Simulation summary

| Crystal | Case | Method | Remark | Principal ²⁹Si hyperfine value (smallest in size) [MHz] | Principal ²⁹Si hyperfine value (middle in size) [MHz] | Principal ²⁹Si hyperfine value (largest in size) [MHz] |
|---|---|---|---|---|---|---|
| Si | nearest-neighbor S_Si–Al_Si pair, charge 0, spin 1/2, about Cs symmetry, nucleus: Si with 4 Si at 2.35 to 2.36 Å, 3.65 Å from the atom with the most spin, mean of 2 alike | HSE06 | the isotropic part lacks core polarization | -31.1 | -33.3 | -38.3 |